{"formula": "amorphous InGaZnO4", "case": "Zn atom (neighbours O at 1.94, 1.97 and 1.98 Å; H at 1.62 Å; nearest metal Ga at 2.91 Å; 1.62 Å from the defect) at interstitial H (charge -1; as H on metal; nearest metals Zn at 1.6 Å, Ga at 1.7 Å, Zn at 3.0 Å, Zn at 3.2 Å and Ga at 3.3 Å)", "xc": "r2SCAN", "remark": "such values missed their lab check; a learned potential made the glass; usually not the lowest form at this charge", "zinc-67 quadrupolar coupling C_Q [MHz]": -13.2, "quadrupole asymmetry parameter η": 0.83}